Computed values

With RPBE ΔSCF on r²SCAN+rVV10 geometries, we obtain for a Cl atom (in CH3AlCl2; bonded to Al, and to Ti of the surface; one of 2 alike) of reacted AlMeCl2 (inserted into a surface bond) on bare C54-phase TiSi2(001) (coverage 0.64 per nm²) (remark: not checked against measurements; the thin slab distorts; the surface is metastable, as it has a lower form; other products may be lower) a core-level Cl 2p3/2 binding-energy shift (relative to Cl bonded to Al in gaseous AlMeCl2, after adding the adsorbate-free surface's work function) of -2.99 eV.
With r2SCAN, we obtain for an added chlorine atom in amorphous TiN (in one cell, at the highest saddle of the easiest endless path, with nearby atoms Ti 2.23, Ti 2.39, Ti 2.46, Ti 2.54, N 2.55, Ti 2.66, Ti 2.76 Å away, without zero-point energy) (remark: not checked against measurements; one hop may have a higher saddle; the chain of hops may not join up in DFT; for H in metallic glasses such barriers are mostly above the measured ones; a learned potential made the glass) an activation energy of permeability (per atom, from Cl2 gas) of 2.46 eV.
With LAK on r²SCAN geometries, we obtain for a Ga atom (bonded to 4 O; 3.63 Å from the defect) (the lower in coupling of 2 such) at an O vacancy holding one H (charge -1; as H on metal; the missing O was bonded to 3 Ga; nearest metals Ga at 1.6 Å, Ga at 1.8 Å, Ga at 2.5 Å, Ga at 3.4 Å and Ga at 3.6 Å) in amorphous In-Ga oxide (In:Ga = 1:5) (remark: such values missed their lab check; a learned potential made the glass; metals trap two of the electrons, and in HSE06 such forms are almost never as stable as charge +1) a C_Q (e²qQ/h) of ⁷¹Ga of 23.1 MHz.
With HSE06, we obtain for Sb on Y's site in cubic Y2O3 (Ia-3) (charge +1, spin 1/2, on the Y site with 6 O at a mean 2.28 Å, about C3 symmetry, nucleus: Y with 6 O at 2.24 to 2.32 Å, 4.02 Å from the atom with the most spin, mean of 3 alike) (remark: this charge is never the stable one) a local spin population from Voronoi analysis of 0.004 electrons, an atomic s spin population ρs (PAW sphere) of 0.001 electrons, a net p-electron spin within the atom's projector augmented-wave sphere of 0.002 electrons and a d contribution to the site's PAW-sphere spin magnetisation of 0.002 electrons.
With binary-encounter-Bethe (BEB) theory on Hartree-Fock orbitals with an ωB97M-V threshold, we obtain for gaseous BaO (name: barium monoxide) (remark: not checked against measurements; too low, as an outer core shell is left out) an electron-impact ionization rate constant (Maxwellian EEDF, Te = 2 eV) of 2.1e-15 m³/s.
With HSE06 on r²SCAN geometries, we obtain for an O atom (bonded to 3 Ga; 3.68 Å from the defect) at interstitial H (charge +1; as a hydroxyl; nearest metals Ga at 2.5 Å, Zn at 2.6 Å, Ga at 3.2 Å, Zn at 3.3 Å and Ga at 3.3 Å) in amorphous Ga-Zn oxide (Ga:Zn = 2:1) (remark: such values missed their lab check; a learned potential made the glass; includes a lasting rearrangement of the glass) a ¹⁷O NMR quadrupolar coupling parameter C_Q of 6.47 MHz.
With G0W0@ωB97X-D3(BJ)//ωB97X-D3(BJ), we obtain for gaseous SiMe3(NCO) (name: (isocyanato)trimethylsilane) an electron binding energy of occupied level 7, numbered downward from the highest with degenerate levels taken together of 15.2 eV, an electron binding energy of occupied level 8, numbered downward from the highest with degenerate levels taken together of 15.7 eV, an electron binding energy of occupied level 9, numbered downward from the highest with degenerate levels taken together of 17.0 eV and an electron binding energy of occupied level 10, numbered downward from the highest with degenerate levels taken together of 19.3 eV.
With r²SCAN with semicore states, we obtain for a Ga atom (bonded to 4 O at 1.82 to 1.92 Å) (the 2nd highest in coupling of 3 such) in amorphous Ga-Zn oxide (Ga:Zn = 5:1) (defect-free, quenched sample 6) (remark: such values missed their lab check; a learned potential made the glass) a C_Q (e²qQ/h) of ⁷¹Ga of -15.2 MHz.